We ran rev-vdW-DF2 on cyclo[CH2CH2CH2CH2CH] adsorbed on Pt(111) and found that its nearest surface Pt distance from adsorbate C is 2.12 Å and its maximum C-C bond length within the adsorbate is 1.55 Å.